First-principles data

PBE gives orthorhombic CaMg3CdO5 (space group #44) (remark: doubtful: it includes the strain energy of another functional's geometry) an energy of mixing from Mg4CdO5 and Ca4CdO5 in the Immm structure of 61.00 meV/atom.